First-principles data

Task: estimate the HSE result for Hg3SeTe2 [I-4m2] (ε_[100] = -0.75%, uniaxial).
Answer: calculated band gap 0.0 eV

Task: estimate the HSE result for Rb2K2BeAsP [R3m] (uniaxially strained by -3% along [11-20], zero transverse strain).
Answer: calculated band gap 1.5 eV

Q: What does HISS give for SrRhNi [Imma] (on the lattice of CaRhNi)?
A: The calculated band gap is 0.0 eV.

Task: estimate the TASK result for CaLaAgS3 [P21/m].
Answer: calculated band gap 2.2 eV

Q: What does LDA (VWN) give for Ti4Al3Ag [I4/mmm]?
A: The calculated band gap is 0.0 eV.

Q: What does PBE0 give for AlBAs2 [R3m] (at 10 GPa)?
A: The calculated band gap is 1.6 eV.

Q: What does BEEF-vdW give for Sn2Si3Ge3 [Pm] (+2% uniaxial strain along [001])?
A: The calculated band gap is 0.0 eV.

Q: What does Hartree-Fock give for ordered W0.5Mo0.5S1.5Se0.5 [P3m1] (ε_[0001] = +1.2%, uniaxial)?
A: The calculated band gap is 5.3 eV.

Q: What does HSE give for LaHgS2 [Pmma] (on the lattice of LaAuS2)?
A: The calculated band gap is 0.0 eV.

Task: estimate the WC result for VRu2 [Immm] ((100) biaxial strain, ε = -0.8%).
Answer: calculated band gap 0.0 eV

Q: What does M06 give for ordered Zn0.4Cd0.6S0.2Se0.8 [Imm2] (remark: doubtful: the k-mesh, or the interpolation on it, may be too coarse)?
A: The calculated band gap is 2.3 eV.

Task: estimate the LDA result for Cs2HfBr6 [P-3m1].
Answer: calculated band gap 3.1 eV